Calculated properties

Compound; Symmetry; System; Theory; Resistivity ρ at 300 K [μΩ·cm]; experiment
HfSi2; P6422; -; PBEsol; 16.1; HfSi2 (orthorhombic, Cmcm): resistivity = 60 μΩ cm (298 K)
Zr3Au; P4/mmm; -; PBEsol; 39.3; -
V2WGe2Si4; C222; -; PBEsol; 40.7; -
Sc4ZrRh; P4/mmm; -; PBEsol; 66.6; -
LuZr3; Pmm2; -; r2SCAN; 55.3; -
bcc K; -; (001) in-plane biaxial strain of +1%; PBEsol; 6.2; unstrained K (Im-3m): resistivity = 7.39 μΩ cm (polycrystal, 298 K)
BaPdAgCd; R3m; -; PBEsol; 17.6; -
Y2CuAu; Fm-3m; in the unit cell of Y2CuGa; PBEsol; 28.3; -
YCoNiB2; I-4m2; -; PBEsol; 19.2; -
Hf2C; P42/mnm; -; r2SCAN; 26.2; -
TaW2N3; R32; -; PBEsol; 22.8; -
SrAgGaN; P4/nmm; -; PBEsol; 26.0; -
MgScAg2; Fm-3m; in the unit cell of MgScCu2; r2SCAN; 9.8; -
Cu6AlGe; P-6m2; -; PBEsol; 6.3; -
YPd5Ga; P4/mmm; -; r2SCAN; 9.2; -
ScPdIn2; P4/mmm; -; PBEsol; 23.3; -